First-principles data

Compound	Case	Functional	Activation energy for interstitial helium hopping from a machine-learning force field [eV]	MLIP helium interstitial migration energy for three-dimensional diffusion [eV]
half-Heusler TiNiSi	ion: He, by: interstitial	the learned potential PET-MAD (on structures that it relaxed and DFT didn't)	2.84	2.84